Calculated properties

compound, system, functional, remark, result
Si vacancy near the SiO2/4H-SiC(11-20) interface, "2.3 Å into the 4H-SiC from interface 1, at a site bonded to 4 C", hybrid DFT (HSE06), one site in one model, "M_tot (spin) for charge state -2 2 Bohr magnetons; minimum C–C distance across the vacancy (q = -2) 3.22 Å; Hirshfeld spin population of the most spin-polarized atom, C, charge state -2 0.58 Bohr magnetons"
one F atom on free-standing monolayer h-BN with a 21.8° tilt grain boundary of pentagons and heptagons containing B–B bonds, "the relaxed defect's two sides differ, and one is called the upper, at the transition state for passing through", rev-vdW-DF2 on r2SCAN+rVV10 geometries, bonds of the sheet break open, net magnetic moment 1 Bohr magnetons
interstitial H near the Si(001)/HfSiO4 interface, "7.9 Å into the Si from interface 2, the lower (001) face of Si against HfSiO4, bonded to 2 Si at charge +1, bonded to 1 Si at charge -1", hybrid DFT (HSE06), one site in one model, "M_tot (spin) for charge state -1 0.00 Bohr magnetons; minimum bond length at the H atom (H–Si bond), charge state -1 1.679 Å; q_IAO(H), charge state -1 -0.24 e"
an O vacancy near the interface of Hf0.5Zr0.5O2/SiO2 on Si(001), "0.9 Å into the amorphous SiO2 from interface 2, the first interface of SiO2 with Hf0.5Zr0.5O2, at a site bonded to 1 Si + 1 Zr", hybrid DFT (HSE06), one site in one model, M_tot (spin) for charge state 0 0.00 Bohr magnetons; shortest Si-Zr internuclear distance across the vacancy with the defect in charge state 0 3.38 Å
S-on-O substitution near the interface between an amorphous HfO2 overlayer and a MoS2 monolayer, "1.4 Å into the amorphous HfO2 from interface 2, at a site bonded to 3 Hf", HSE06+D3(BJ), one site in one model, "M_tot (spin) for charge state +1 1 Bohr magnetons; minimum bond length at the S atom (S–Hf bond), charge state +1 2.673 Å; q_IAO(S), charge state +1 -0.42 e; Hirshfeld spin population of the most spin-polarized atom, S, charge state +1 0.52 Bohr magnetons"
one He atom on free-standing graphene with a four-atom hole (one C and its three neighbours), at the transition state for passing through, rev-vdW-DF2 on r2SCAN+rVV10 geometries, the spin state depends on the k-mesh, net magnetic moment 0.00 Bohr magnetons
one B atom on free-standing monolayer H-phase WSe2 with the closest cross-face pair of Se vacancies, where it lands, HSE06-D3(BJ) on r2SCAN+rVV10 geometries, bonds of the sheet break open, net magnetic moment 1 Bohr magnetons; calculated Γ-point energy gap Eg in a supercell with 79 sheet atoms 0.69 eV
one P atom on free-standing pristine monolayer 1H-WS2, where it lands, rev-vdW-DF2 on r2SCAN+rVV10 geometries, -, net magnetic moment 1 Bohr magnetons
one Se atom on free-standing monolayer H-phase MoS2 with the closest cross-face pair of S vacancies, at the transition state for passing through, rev-vdW-DF2 on r2SCAN+rVV10 geometries, bonds of the sheet break open, net magnetic moment 2 Bohr magnetons
V_N–H pair near the SiO2/GaN heterointerface on the polar faces, "5.9 Å into the GaN from interface 2, the N face, (000-1), of GaN against SiO2", hybrid DFT (HSE06), one site in one model; the passivant doesn't stay bonded at the defect, "M_tot (spin) for charge state +2 0.00 Bohr magnetons; q_IAO(H), charge state +2 -0.17 e"
"N_Si associated with H near the interface between SiO2 and Si(001), model 2", 8.3 Å into the Si from interface 1, hybrid DFT (HSE06), one site in one model, "M_tot (spin) for charge state +1 1 Bohr magnetons; Hirshfeld spin population of the most spin-polarized atom, Si, charge state +1 0.43 Bohr magnetons"
H_i near the interfaces of the ZrO2/SiO2/Si(001) stack, "1.6 Å into the amorphous ZrO2 from interface 3, the second interface of SiO2 with ZrO2, bonded to 1 O at charge +1, bonded to 2 Zr at charge -1", hybrid DFT (HSE06), one site in one model, "M_tot (spin) for charge state +1 0.00 Bohr magnetons; minimum bond length at the H atom (H–O bond), charge state +1 0.967 Å; q_IAO(H), charge state +1 0.40 e"